Calculated properties

(100) face of TiN with no adsorbed species, one impact of a neutral 15 eV Ar atom, incident along the normal, aimed at a point 0.1 Å from the middle of the widest gap between the top atoms, on a line that passes 1.40 Å from N at the top and 1.58 Å from N at the top, slab at 0 K, depths below the host's highest atom, negative above it
functional: r2SCAN molecular dynamics
remark: one trajectory, not a mean
nearest-neighbor distance of the projectile at t = 1.3 fs: 4.09 Å
nearest-neighbor distance of the projectile at t = 8.9 fs: 3.48 Å
nearest-neighbor distance of the projectile at t = 16.6 fs: 2.90 Å
nearest-neighbor distance of the projectile at t = 24.4 fs: 2.39 Å
nearest-neighbor distance of the projectile at t = 33.4 fs: 2.07 Å
nearest-neighbor distance of the projectile at t = 38.3 fs: 1.95 Å

fluorinated m-HfO2(-111) slab with F coverage of 18.3 nm⁻², one impact of a neutral 25 eV He atom, incident along the normal, on a line that passes 1.14 Å from F 1.0 Å above the top and 1.30 Å from Hf 0.5 Å below the top, slab at 0 K, depths below the host's highest atom, negative above it
functional: r2SCAN molecular dynamics
remark: one trajectory, not a mean
nearest-neighbor distance of the projectile at t = 12.3 fs: 1.54 Å
nearest-neighbor distance of the projectile at t = 14.4 fs: 1.59 Å
nearest-neighbor distance of the projectile at t = 34.6 fs: 1.28 Å
nearest-neighbor distance of the projectile at t = 43.3 fs: 1.68 Å
nearest-neighbor distance of the projectile at t = 107.4 fs: 1.47 Å
nearest-neighbor distance of the projectile at t = 182.8 fs: 1.51 Å

Si(100)-2×1 fully covered by F-Si-Si-F dimers, one impact of a neutral 25 eV Cl atom, incident along the normal, on a line that passes 1.31 Å from Si 2.5 Å below the top and 0.63 Å from Si 3.9 Å below the top, slab at 0 K, depths below the host's highest atom, negative above it
functional: r2SCAN molecular dynamics
remark: one trajectory, not a mean
nearest-neighbor distance of the projectile at t = 33.2 fs: 2.68 Å
nearest-neighbor distance of the projectile at t = 38.6 fs: 2.38 Å
nearest-neighbor distance of the projectile at t = 62.6 fs: 1.59 Å
nearest-neighbor distance of the projectile at t = 125.6 fs: 2.41 Å
nearest-neighbor distance of the projectile at t = 237.1 fs: 2.41 Å
nearest-neighbor distance of the projectile at t = 343.9 fs: 2.21 Å

structurally rearranged model of a-Si3N4 with F and NH species, one impact of a neutral 25 eV Ne atom, incident along the normal, aimed at a point 0.1 Å from the highest Si atom, on a line that passes 0.69 Å from F 0.6 Å above the top and 0.10 Å from Si 0.8 Å below the top, slab at 0 K, depths below the host's highest atom, negative above it
functional: r2SCAN molecular dynamics
remark: one trajectory, not a mean; a learned potential made the glass
nearest-neighbor distance of the projectile at t = 0.8 fs: 2.82 Å
nearest-neighbor distance of the projectile at t = 5 fs: 2.20 Å
nearest-neighbor distance of the projectile at t = 9.3 fs: 1.61 Å
nearest-neighbor distance of the projectile at t = 13.2 fs: 1.34 Å
nearest-neighbor distance of the projectile at t = 15.8 fs: 1.47 Å
nearest-neighbor distance of the projectile at t = 22.7 fs: 2.05 Å